Simulation summary

crystal  functional  volume [Å³/atom]
AlNb₄C₃ MAX phase  PBE+D3  12.7